First-principles data

Compound; Symmetry; Method; Remark; Volume [Å³/atom]
Mg1 Se2 Zn1; I-42d, No. 122; PET-OMAD-S (machine-learned potential); -; 24.2
Ag1 Al3 Ni2; Cmmm, No. 65; MACE-MPA-0 (machine-learned potential); -; 13.5
Hg1 Te5 Zn4; R3m, No. 160; r2SCAN+D4; -; 29.5
MnCd3O4; Pmmm; HSEsol; not the ground state; 12.2